{"formula": "*MoO2Cl2 → *MoO2Cl + *Cl on Mo5Si3(110) (Si-terminated)", "xc": "harmonic transition-state theory on r2SCAN+rVV10//rev-vdW-DF2", "remark": "the same calculation in rev-vdW-DF2 missed its lab check on barriers; the barrier may be too low, as DFT didn't follow the whole path; it probably has a faster way to split", "lg(k_fwd/s⁻¹) at 200 °C": 7.9, "lg(k_fwd/s⁻¹) at 300 °C": 8.9, "lg(k_fwd/s⁻¹) at 400 °C": 9.6, "log10 of the reverse rate coefficient in s⁻¹ per surface site at 300 °C, for unit coverages of the reacting species": 1.8, "log10 γ at 300 °C, γ = reaction probability per gas-surface collision": 0.0}
{"formula": "rutile GeO2", "case": "pair made of a substitutional F impurity at the O site and a substitutional N impurity at the O site, ground-state configuration in each charge state", "xc": "HSE06 hybrid DFT", "remark": "the supercell may bias an open shell's anisotropy; not checked against measurements", "ΔE_form at ε_vol = -1.5% (hydrostatic), q = +1, EF at VBM [meV]": 87, "ΔE_form at ε_vol = +1.5% (hydrostatic), q = +1, EF at VBM [meV]": -88, "change in defect formation energy at -2% biaxial strain in the (001) plane for charge state +1, with the Fermi level at the VBM [meV]": 113, "change in defect formation energy at +2% biaxial strain in the (001) plane for charge state +1, with the Fermi level at the VBM [meV]": -132, "change in defect formation energy at -1% strain under uniaxial stress along [100], charge state +1, Fermi level at the VBM [meV]": 9, "change in defect formation energy at +1% strain under uniaxial stress along [100], charge state +1, Fermi level at the VBM [meV]": -24}
{"formula": "free pair of neutral helium and beryllium atoms", "case": "lowest-energy state found, classical scattering from the repulsive branch, as a function of c.m. collision energy", "xc": "scalar-relativistic ωB97M-V", "remark": "not checked against measurements", "diffusion cross section at 100 eV [Å²]": 0.543, "diffusion cross section at 300 eV [Å²]": 0.187, "diffusion cross section at 1000 eV [Å²]": 0.0421}
{"formula": "α-quartz SiO2", "sg": "P3221", "case": "interstitial Ir, net spin 2 μB at charge +1 and 1 μB at charge 0, in a metastable form at charge +1", "xc": "HISS", "remark": "such barriers missed their lab check, and real ones can be far lower", "Marcus barrier for electron capture in charge state +1 [eV]": 0.46, "ΔEb for h⁺ capture (Marcus), initial charge state 0 [eV]": 1.16}
{"formula": "β-Si3N4", "sg": "P63/m", "case": "Au on Si's site, in its lowest form at each charge", "xc": "HSE06 hybrid DFT", "remark": "the spin is unsure; not checked against measurements", "relaxation volume (charge state -1, electron reservoir at the VBM) [Å^3]": 10.6, "relaxation volume at charge -1, Fermi level at the bottom of the conduction band [Å^3]": 8.4, "change in formation energy per unit tensile biaxial strain in the (001) plane for charge state -1 with the Fermi level at the valence band maximum [meV/%]": -252, "strain derivative of the defect formation energy for uniaxial stress along [100] (tensile strain positive), charge state -1, EF at the VBM, minimum over defect orientations [meV/%]": -163, "strain coefficient of the formation energy (tension positive) for uniaxial loading along [100] with free lateral relaxation, most positive over orientations, charge -1, Fermi level at EV [meV/%]": 6}
{"formula": "HfF4(100) with one added HfF4 unit", "case": "reaction HfCl* + 3 F* → HfF3Cl(g) at the added Hf atom (originally bonded to 6 F), 1.52 nm² cell", "xc": "HSE06-D3(BJ)//r2SCAN+rVV10", "remark": "not checked against measurements", "etch product desorption energy [eV]": 1.64}
{"formula": "gaseous CHF2OCH2", "xc": "ωB97M-V//ωB97X-D3(BJ)", "remark": "not checked against measurements", "adiabatic IP [eV]": 7.69}
{"formula": "the aqueous reaction HF + In(OH)2(OInF(OH)(H2O))(H2O) → InF2(OH)(H2O) + In(OH)3(H2O)", "case": "undissociated molecules at 1 mol/L in pure water, no explicit solvent", "xc": "DLPNO-CCSD(T)/CBS//B3LYP-D4 plus ωB97M-V/SMD solvation", "remark": "checked against only a few measurements; the continuum hydrates HF too weakly", "reaction Gibbs energy ΔrG at 25 °C [kJ mol⁻¹]": 1.0}
{"formula": "ZnCl2 bulk phase", "sg": "Pna21", "case": "etch reaction ZnCl2(s) + 2 HNMe2(g) → Zn(NMe2)2(g) + 2 HCl(g)", "xc": "HSE06-D3(BJ)//r2SCAN+rVV10", "remark": "only r2SCAN+rVV10 has a lab check's verdict", "overall reaction energy, normalized per atom removed [eV]": 4.25}
{"formula": "one H2 molecule on free-standing monolayer 1H-WS2 with one S vacancy in the upper face", "xc": "rev-vdW-DF2 on r2SCAN+rVV10 geometries", "remark": "r2SCAN+rVV10 missed its lab check on the few such cases measured; the molecule can also react with the sheet", "adsorption energy (in its physisorption well on the upper side, negative if bound) [eV]": -0.081}
{"formula": "the reaction C2H5* → C2H4* + H* on Al-terminated θ-CuAl2(001)", "xc": "rev-vdW-DF2", "C–H distance in the transition state, breaking bond [angstrom]": 1.98, "imaginary frequency of the transition state (magnitude, rigid slab) [cm-1]": 230, "net atomic Bader charges summed over the adsorbate in the transition state [e]": -0.84, "ΔZPE‡ (forward) [eV]": -0.16}
{"formula": "bare Cu(111)", "case": "reaction C2H5O* → C2H4O + H* at a full inhibitor layer of ethanol (bound by EtOH → C2H5O* + ½ H2; 4.7 per nm²), 1.48 nm² cell", "xc": "RPBE//r2SCAN+rVV10", "remark": "r2SCAN+rVV10 missed its lab check on layers' densities and losses", "activation energy Ea [eV]": 1.02, "heat of reaction at the DFT energy level (ΔE), to adsorbed products [eV]": 0.50, "ΔEr (gaseous product desorbed) [eV]": -0.09, "E_des of the gaseous product [eV]": -0.59}
{"formula": "bare W(110) surface", "case": "Mo(CO)6 adsorbed on a full inhibitor layer of aniline (bound by aniline → C6H6N* + ½ H2; 2.0 per nm²), less one molecule per cell,, in-plane cell area 1.48 nm², pressure of the gas 10 Pa", "xc": "transition-state theory on optB88-vdW//r2SCAN+rVV10", "remark": "not checked against measurements; the adsorbed molecule has taken so much charge that it has all but reacted; with estimated vibrations", "log10 θeq of the intact molecule at 250 °C, neglecting reactions": 0.0}
{"formula": "LiPdIn2", "sg": "Fm-3m", "case": "r2SCAN structure", "xc": "LAK + Boltzmann transport with a constant relaxation time", "remark": "the same calculation in r2SCAN missed its lab check on Hall coefficients for a constant mean free path", "ordinary Hall effect (OHE) coefficient at 295 K (weak field, negative for electrons) [×10⁻¹⁰ m³/C]": 1.95}
{"formula": "CNH(a) → CN(a) + H(a) on NiAl(110)-Al/Ni", "xc": "optB88-vdW//rev-vdW-DF2", "remark": "the same calculation in rev-vdW-DF2 missed its lab check", "intrinsic activation energy of the surface step, from the adsorbed reactant [eV]": 0.96}
{"formula": "non-crystalline HfO2 with 6.7 surface OH groups per square nanometer", "case": "reaction O-H* + Hf(NMe2)4 → O-Hf(NMe2)3* + HNMe2 (Hf(NMe2)4 = tetrakis(dimethylamido)hafnium) at a full inhibitor layer of 1,2,4-triazole (bound by triazole + OH* → C2H2N3* + H2O; 4.2 per nm²), in-plane cell area 1.19 nm², pressure of the gas 10 Pa", "xc": "transition-state theory on rev-vdW-DF2//r2SCAN+rVV10", "remark": "not checked against measurements; one patch of a glass that a learned potential made; with estimated vibrations", "log10 of the surface reaction rate constant relative to the adsorbed state, k in s⁻¹, T = 250 °C": 0.1}
{"formula": "bare Ru(0001)", "case": "C atom (in C2H6Si; bonded to 3 H and Si, and to Ru of the surface) of the adsorbed product of the step SiMe3* → SiMe2* + Me* (earlier: SiMe3(NMe2) dissociates at its bond to NMe2), coverage 0.99 per nm²", "xc": "r2SCAN on r2SCAN+rVV10 geometries", "remark": "the product may have lower forms", "ground-state partial charge on C from Bader analysis [e]": -0.68, "atoms-in-molecules (AIM) charge on C with the core vacancy present and its charge counted [e]": -1.38, "screening electrons gained by the adsorbate with the core hole (Bader count, which overstates charge transfer)": 0.76}
{"formula": "bare NiSi(010), in the setting Pnma, whose b is the shortest axis", "case": "O atom (bonded to 2 Si of the surface) of reacted RuO4 (split into O3Ru (on Ni and Si) and O (on Si)), coverage 0.89 per nm²", "xc": "r2SCAN+rVV10", "remark": "the thin slab distorts; the surface is metastable, as it has a lower form; other products may be lower", "length of the O-Si bond to the substrate [angstrom]": 1.69, "vertical distance above the highest heavy atom of the adsorbate-free surface [angstrom]": 1.4}
{"formula": "P adlayer on the mixed Al/Co-terminated CoAl(110) surface", "case": "slab cell with a surface area of 0.91 nm²", "xc": "rev-vdW-DF2", "remark": "not checked against measurements; lies above a mixture of thinner and denser layers in rev-vdW-DF2", "ΔEf per adsorbate at 14.3 nm^-2 vs. PH3(g) and H2(g), mean [eV]": -0.92}
{"formula": "orthorhombic HfSi2", "sg": "No. 63", "case": "Si-rich by 0.2 at.%", "xc": "PBEsol + transition-state theory with r2SCAN vibrations", "remark": "the same calculation in r2SCAN missed its lab check on diffusion in compounds; a lower path may exist", "diffusion activation energy Q of Si along [100] for net transport, not tracer diffusion, at 300 °C [eV]": 2.54, "log10 D_Si (cm²/s) at 100 °C, ∥ a, net transport, not tracer": -35.1, "log10 D_Si (cm²/s) at 300 °C, ∥ a, net transport, not tracer": -23.1, "log10 D_Si (cm²/s) at 400 °C, ∥ a, net transport, not tracer": -19.8}
{"formula": "the gas-phase protolysis TiBr4 + HI → TiBr3I + HBr", "xc": "ωB97X-D3(BJ)", "r(Ti–Br) of the reacting bond in the first reactant [angstrom]": 2.30, "Mayer bond order (MBO) of the reactive Ti–Br bond in the first reactant": 1.24, "Hirshfeld atomic charge on titanium in reactant 1 [e]": 0.30, "d(H–I) of the reacting bond in the second reactant [angstrom]": 1.61, "H-I Mayer BO (reacting bond, reactant 2)": 0.99}
{"formula": "*SiHF3 → *SiHF2 + *F on CoSi2(111) (Si-terminated)", "xc": "harmonic transition-state theory on r2SCAN+rVV10//rev-vdW-DF2", "remark": "the same calculation in rev-vdW-DF2 missed its lab check on barriers", "lg(k_fwd/s⁻¹) at 200 °C": 1.8, "lg(k_fwd/s⁻¹) at 300 °C": 3.5, "lg(k_fwd/s⁻¹) at 400 °C": 4.7, "log10 of the reverse rate coefficient in s⁻¹ per surface site at 300 °C, for unit coverages of the reacting species": 0.5, "log10 γ at 300 °C, γ = reaction probability per gas-surface collision": -9.9}
{"formula": "TiCl4 adsorbed on fluorinated MgO(111), with 13.1 bridging F per nm²", "case": "molecularly adsorbed at 1.09 per nm²", "xc": "HSE06-D3//r2SCAN+rVV10", "remark": "not checked against measurements", "Ead (negative values indicate attraction to the surface) [eV]": -0.61}
{"formula": "MgCl2(10-14)", "case": "reaction Mg* + Cl* + CH3OH(g) → Mg(OCH3)* + HCl(g) at a top Mg atom (originally bonded to 5 Cl), 1.56 nm² cell", "xc": "r2SCAN+rVV10", "remark": "not checked against measurements", "ligand uptake energy (negative = exothermic) [eV]": 0.22}